Simulation summary

La2Sc2Si2N (I4/mmm) / HSE06 / electronic density of states near the Fermi level (within about 0.2 eV) 0.628 states/eV per atom / GH 58.41 GPa / Hill Young's modulus EH 143.3 GPa / elastic modulus C11 187.1 GPa / elastic modulus C12 61.62 GPa / elastic modulus C13 33.87 GPa
boron triiodide (BI3) (P63/m), at 6 GPa / vdW-DF-C09 (remark: without LO-TO splitting) / highest-frequency Γ mode without LO–TO splitting 704 cm^-1
LaIr2B2N (I4/mmm), -0.8% axial strain in the [001] direction / r2SCAN+rVV10+SOC / atomic volume 12.7 Å^3/atom
TaV2SiC4 (P3m1), ε_biax = +1% in the (10-10) plane / r2SCAN (remark: without LO-TO splitting) / highest-frequency Γ mode without LO–TO splitting 730 cm^-1